DFT results

Q: What does PET-OMat-S (machine-learned potential) give for ordered W0.75Mo0.25O3 (space group Cmmm)?
A: The shear modulus (Hill average) is 125.7 GPa and the Young's modulus (Hill average) is 315.1 GPa.

Task: estimate the GFN1-xTB (tight binding) result for ordered Ga0.5Al0.5As (space group P3m1).
Answer: shear modulus (Hill average) 29.53 GPa, Young's modulus (Hill average) 76.31 GPa, elastic constant C11 104.5 GPa, elastic constant C12 46.10 GPa, elastic constant C13 31.54 GPa and elastic constant C33 122.8 GPa

Q: What does PET-OMat-S (machine-learned potential) give for intermetallic Au2Ag2In (space group P3m1)?
A: The shear modulus (Hill average) is 13.46 GPa, the Young's modulus (Hill average) is 38.25 GPa, the elastic constant C11 is 83.06 GPa, the elastic constant C12 is 70.16 GPa, the elastic constant C13 is 80.92 GPa and the elastic constant C33 is 133.4 GPa.

Task: estimate the PET-OMat-S (machine-learned potential) result for ordered PdGe0.25Si0.75 (space group Pm).
Answer: shear modulus (Hill average) 48.51 GPa and Young's modulus (Hill average) 130.2 GPa

Task: estimate the PET-MAD-S 1.6 (machine-learned potential) result for InGa2P3 (space group Imm2) (at 1 GPa).
Answer: shear modulus (Hill average) 42.89 GPa, Young's modulus (Hill average) 108.7 GPa, Poisson's ratio (Hill average) 0.267, longitudinal speed of sound in a polycrystal 5.511 km/s, transverse speed of sound in a polycrystal 3.108 km/s and elastic Debye temperature 369.4 K

Task: estimate the PET-OMat-S+D3(BJ) (machine-learned potential) result for ordered Ge0.25Si0.75C (space group P3m1) (on the lattice of SnSi3C4).
Answer: shear modulus (Hill average) 158.8 GPa, Young's modulus (Hill average) 343.7 GPa, elastic constant C11 370.6 GPa, elastic constant C12 42.25 GPa, elastic constant C13 3.89 GPa and elastic constant C33 393.2 GPa

Task: estimate the MACE-MPA-0 (machine-learned potential) result for tantalum nitride (TaN) (space group P63/mmc).
Answer: shear modulus (Hill average) 168.2 GPa, Young's modulus (Hill average) 433.0 GPa, elastic constant C11 676.5 GPa, elastic constant C12 291.3 GPa, elastic constant C13 182.7 GPa and elastic constant C33 472.5 GPa
In the lab, TaN (hcp) shows a Young's modulus of 575.6 GPa.

Q: What does PBE give for Cd2Bi2O7 (space group C2/m)?
A: The shear modulus (Hill average) is 17.40 GPa, the Young's modulus (Hill average) is 47.55 GPa, the Poisson's ratio (Hill average) is 0.366, the longitudinal speed of sound in a polycrystal is 3.560 km/s, the transverse speed of sound in a polycrystal is 1.634 km/s and the elastic Debye temperature is 211.2 K.

Q: What does PBE give for CuAu-ordered In0.5Ga0.5P (space group P-4m2)?
A: The shear modulus (Hill average) is 39.15 GPa, the Young's modulus (Hill average) is 98.26 GPa, the elastic constant C11 is 125.7 GPa, the elastic constant C12 is 24.49 GPa and the elastic constant C13 is 49.09 GPa.

Task: estimate the PET-OMat-S+D3(BJ) (machine-learned potential) result for indium gallium aluminum arsenide (InGaAlAs3) (space group Cm).
Answer: shear modulus (Hill average) 32.26 GPa, Young's modulus (Hill average) 82.79 GPa, Poisson's ratio (Hill average) 0.283, Vickers hardness (empirical estimate) 4.871 GPa, longitudinal speed of sound in a polycrystal 4.662 km/s and transverse speed of sound in a polycrystal 2.564 km/s

Task: estimate the PET-OMAD-S (machine-learned potential) result for indium gallium arsenide (In2Ga5As7) (space group R3m).
Answer: shear modulus (Hill average) 31.29 GPa, Young's modulus (Hill average) 79.90 GPa, elastic constant C11 106.3 GPa, elastic constant C12 38.43 GPa, elastic constant C13 31.93 GPa and elastic constant C33 119.4 GPa

Q: What does LDA give for BeGeAs2 (space group R3m) (remark: doubtful)?
A: The shear modulus (Hill average) is 50.79 GPa, the Young's modulus (Hill average) is 125.5 GPa, the elastic constant C11 is 150.5 GPa, the elastic constant C12 is 50.58 GPa, the elastic constant C13 is 36.33 GPa and the elastic constant C33 is 164.8 GPa.

Q: What does EAM (force field) give for intermetallic FeNi5 (space group P-3m1)?
A: The shear modulus (Hill average) is 73.85 GPa, the Young's modulus (Hill average) is 193.1 GPa, the elastic constant C11 is 300.9 GPa, the elastic constant C12 is 115.2 GPa, the elastic constant C13 is 86.21 GPa and the elastic constant C33 is 324.8 GPa.

Q: What does PET-OMAD-S (machine-learned potential) give for Pt3PdGe4 (space group Pm)?
A: The shear modulus (Hill average) is 52.55 GPa, the Young's modulus (Hill average) is 141.4 GPa, the Poisson's ratio (Hill average) is 0.345, the longitudinal speed of sound in a polycrystal is 4.188 km/s, the transverse speed of sound in a polycrystal is 2.035 km/s and the elastic Debye temperature is 269.8 K.

Task: estimate the SevenNet-0 (machine-learned potential) result for molybdenum niobium nitride (MoNb5N6) (space group Cmmm).
Answer: shear modulus (Hill average) 88.51 GPa, Young's modulus (Hill average) 242.3 GPa, Poisson's ratio (Hill average) 0.369, longitudinal speed of sound in a polycrystal 7.237 km/s, transverse speed of sound in a polycrystal 3.301 km/s and elastic Debye temperature 498.4 K

Q: What does CHGNet 0.3.0 (machine-learned potential) give for SnCuPF (space group P4/mmm)?
A: The shear modulus (Hill average) is 14.44 GPa, the Young's modulus (Hill average) is 40.57 GPa, the elastic constant C11 is 71.93 GPa, the elastic constant C12 is 57.17 GPa, the elastic constant C13 is 50.95 GPa and the elastic constant C33 is 238.2 GPa.

Q: What does SevenNet-l3i5 (machine-learned potential) give for KBe2BO3H2 (space group R32)?
A: The shear modulus (Hill average) is 35.81 GPa, the Young's modulus (Hill average) is 89.04 GPa, the elastic constant C11 is 210.8 GPa, the elastic constant C12 is 65.16 GPa, the elastic constant C13 is 20.00 GPa and the elastic constant C33 is 44.65 GPa.

Q: What does PET-OMat-S (machine-learned potential) give for rhenium molybdenum oxide (ReMoO6) (space group P4mm)?
A: The shear modulus (Hill average) is 87.10 GPa, the Young's modulus (Hill average) is 221.4 GPa, the elastic constant C11 is 345.3 GPa, the elastic constant C12 is 210.2 GPa, the elastic constant C13 is 103.1 GPa and the elastic constant C33 is 145.5 GPa.

Q: What does PBEsol give for indium aluminum arsenide (In2AlAs3) (space group P3m1)?
A: The shear modulus (Hill average) is 30.16 GPa, the Young's modulus (Hill average) is 77.64 GPa, the elastic constant C11 is 106.8 GPa, the elastic constant C12 is 40.82 GPa and the elastic constant C13 is 34.17 GPa.

Q: What does SevenNet-0 (machine-learned potential) give for intermetallic BaMnAu2 (space group P4/mmm)?
A: The shear modulus (Hill average) is 10.80 GPa, the Young's modulus (Hill average) is 30.25 GPa, the elastic constant C11 is 62.10 GPa, the elastic constant C12 is 35.49 GPa, the elastic constant C13 is 44.75 GPa and the elastic constant C33 is 97.46 GPa.

Task: estimate the PBEsol result for CuBr (space group Fm-3m).
Answer: shear modulus (Hill average) 15.24 GPa, Young's modulus (Hill average) 42.44 GPa, elastic constant C11 89.72 GPa, elastic constant C12 53.94 GPa, elastic constant C44 13.69 GPa and Poisson's ratio (Hill average) 0.393

Q: What does PBEsol give for α-CaF2?
A: The shear modulus (Hill average) is 42.21 GPa, the Young's modulus (Hill average) is 109.0 GPa, the elastic constant C11 is 166.8 GPa, the elastic constant C12 is 47.05 GPa and the elastic constant C44 is 33.30 GPa.
As measured, it has a shear modulus of 42.58 GPa (fluorite, 298 K, Hill average of single-crystal constants, pulse ultrasonic), a Young's modulus of 98.6 GPa (298 K, Irtran 3), a C11 of 164.4 GPa (single crystal, 293 K, ultrasonic), a C12 of 43.98 GPa (single crystal, 298 K) and a C44 of 33.9 GPa (293 K).

Task: estimate the SevenNet-l3i5 (machine-learned potential) result for cesium phosphide (Cs3P) (space group Fm-3m) (at 2 GPa).
Answer: shear modulus (Hill average) 7.11 GPa, Young's modulus (Hill average) 19.39 GPa, elastic constant C11 26.27 GPa, elastic constant C12 22.25 GPa, elastic constant C44 15.38 GPa and Poisson's ratio (Hill average) 0.363

Q: What does PET-OMat-S (machine-learned potential) give for niobium ruthenium carbide (Nb2RuC) (space group P63/mmc)?
A: The shear modulus (Hill average) is 90.11 GPa, the Young's modulus (Hill average) is 239.3 GPa, the elastic constant C11 is 379.6 GPa, the elastic constant C12 is 141.8 GPa, the elastic constant C13 is 159.0 GPa and the elastic constant C33 is 409.6 GPa.

Q: What does PET-OMat-S (machine-learned potential) give for intermetallic MnFeCo2 (space group I-4m2) (remark: not the ground state)?
A: The shear modulus (Hill average) is 101.3 GPa, the Young's modulus (Hill average) is 240.1 GPa, the elastic constant C11 is 201.6 GPa, the elastic constant C12 is 114.9 GPa, the elastic constant C13 is 81.73 GPa and the elastic constant C33 is 190.6 GPa.

Task: estimate the PET-MAD-S 1.6 (machine-learned potential) result for cesium tin fluoride (Cs2SnF6) (space group Fm-3m).
Answer: shear modulus (Hill average) 18.48 GPa, Young's modulus (Hill average) 41.25 GPa, elastic constant C11 43.62 GPa, elastic constant C12 5.06 GPa, elastic constant C44 17.96 GPa and Poisson's ratio (Hill average) 0.116

Task: estimate the PET-MAD-S 1.6 (machine-learned potential) result for ZrGe2SiO8 (space group Cmm2).
Answer: shear modulus (Hill average) 139.8 GPa and Young's modulus (Hill average) 351.8 GPa

Q: What does PET-OMat-S (machine-learned potential) give for intermetallic V2FeAu (space group P4/mmm)?
A: The shear modulus (Hill average) is 31.85 GPa, the Young's modulus (Hill average) is 89.67 GPa, the elastic constant C11 is 176.7 GPa, the elastic constant C12 is 173.8 GPa, the elastic constant C13 is 138.4 GPa and the elastic constant C33 is 205.5 GPa.

Task: estimate the MACE-MPA-0 (machine-learned potential) result for HgZn2SSe2 (space group Imm2).
Answer: shear modulus (Hill average) 20.85 GPa and Young's modulus (Hill average) 55.38 GPa

Task: estimate the rev-vdW-DF2 result for yellow TlI.
Answer: shear modulus (Hill average) 7.39 GPa, Young's modulus (Hill average) 19.27 GPa and Poisson's ratio (Hill average) 0.305

Q: What does RPBE give for sodium gold nitride (NaAu2N) (space group P4/mmm) (remark: doubtful)?
A: The shear modulus (Hill average) is 18.99 GPa, the Young's modulus (Hill average) is 50.92 GPa, the elastic constant C11 is 148.9 GPa, the elastic constant C12 is 70.60 GPa, the elastic constant C13 is 9.63 GPa and the elastic constant C33 is 66.99 GPa.

Task: estimate the PET-MAD-S 1.6 (machine-learned potential) result for ordered W0.5Mo0.5S3 (space group P4/mmm).
Answer: shear modulus (Hill average) 33.58 GPa, Young's modulus (Hill average) 91.55 GPa, elastic constant C11 233.8 GPa, elastic constant C12 53.65 GPa, elastic constant C13 49.68 GPa and elastic constant C33 229.7 GPa